| crystal | space group | system | method | result |
|---|---|---|---|---|
| U2Co2In | #127 | - | DFT-PBEsol | N(E) within ~0.2 eV of EF 1.554 states/eV per atom |
| (11-20)-oriented Fe2CoNi surface | #160 | film thickness 3.7 Å | DFT-r2SCAN | N(E) within ~0.2 eV of EF 0.738 states/eV per atom; spin polarization ratio near the Fermi energy -62.39 %; largest local magnetic moment (spin contribution) 3.176 μ_B |
| (10-11)-oriented Ta2Mo5 surface | #166 | film thickness 11.4 Å | r2SCAN+SOC | N(E) within ~0.2 eV of EF 0.723 states/eV per atom |
| (11-20)-oriented YPt2Ga surface | #194 | film thickness 10.8 Å | r2SCAN-L | N(E) within ~0.2 eV of EF 0.463 states/eV per atom |